{"formula": "Y5GaAl4", "sg": "P4/mmm", "case": "(101) surface, 10.5 Å film", "xc": "HISS", "remark": "doubtful: it includes the strain energy of another functional's geometry", "γ_surf [J/m^2]": 1.39}
{"formula": "rhombohedral AlCuF6", "sg": "R-3", "case": "(11-20) surface, 9.7 Å thick film", "xc": "LDA+U", "remark": "doubtful: it includes the strain energy of another functional's geometry", "γ_surf [J/m^2]": 1.13}
{"formula": "orthorhombic Cu4Ag5", "sg": "Fmm2", "case": "(010) surface, 5.9 Å thick film", "xc": "PET-OMat-S (machine-learned potential)", "γ_surf [J/m^2]": 0.90}
{"formula": "tetragonal Co5BSi2", "sg": "I4/mcm", "case": "(101) surface, 3.8 Å thick film", "xc": "PBEsol", "γ_surf [J/m^2]": 2.36}
{"formula": "monoclinic PbK2SeTe", "sg": "P21/m", "case": "(010) surface, 6.8 Å thick film", "xc": "HSE06", "γ_surf [J/m^2]": 0.21}
{"formula": "orthorhombic Al3Au2RhZrHf2", "sg": "Amm2", "case": "(010) surface, 17.4 Å thick film", "xc": "MACE-MPA-0 (machine-learned potential)", "γ_surf [J/m^2]": 1.70}
{"formula": "monoclinic Sc5MgSe6", "sg": "C2/m", "case": "(010) surface, 11.5 Å thick film", "xc": "r2SCAN+D3(BJ)-ATM", "remark": "doubtful: it includes the strain energy of another functional's geometry", "γ_surf [J/m^2]": 1.06}
{"formula": "tetragonal FeScSi", "sg": "P4/nmm", "case": "(100) surface, 5.8 Å thick film", "xc": "r²SCAN", "γ_surf [J/m^2]": 2.19}
{"formula": "Ag2Al2SSe3", "sg": "C2", "case": "(100) surface, 10.8 Å film", "xc": "PBEsol", "γ_surf [J/m^2]": 0.75}
{"formula": "FeCo3Ge", "sg": "Cmcm", "case": "(001) surface, 5.9 Å film", "xc": "r2SCAN+rVV10", "remark": "doubtful: it includes the strain energy of another functional's geometry", "γ_surf [J/m^2]": 2.32}
{"formula": "TaNb2Mo5", "sg": "I4/mmm", "case": "(100) surface, 4.5 Å film", "xc": "LDA", "remark": "doubtful: it includes the strain energy of another functional's geometry", "γ_surf [J/m^2]": 3.16}
{"formula": "monoclinic IrK2O4", "sg": "C2/m", "case": "(001) surface, 17.4 Å thick film", "xc": "PBEsol", "γ_surf [J/m^2]": 0.38}
{"formula": "Sc3Zn2In", "sg": "P4/mmm", "case": "(101) surface, 9.5 Å film", "xc": "PBEsol", "γ_surf [J/m^2]": 1.53}
{"formula": "tetragonal Rh4Cr", "sg": "I4/m", "case": "(110) surface, 8.4 Å thick film", "xc": "SevenNet-l3i5 (machine-learned potential)", "γ_surf [J/m^2]": 2.20}
{"formula": "cubic AlAg", "sg": "Fd-3m", "case": "(001) surface, 4.0 Å thick film", "xc": "r²SCAN", "γ_surf [J/m^2]": 1.08}
{"formula": "trigonal PbCa2Br6", "sg": "P-31m", "case": "(10-11) surface, 9.0 Å thick film", "xc": "r2SCAN+SOC", "remark": "doubtful: it includes the strain energy of another functional's geometry", "γ_surf [J/m^2]": 0.19}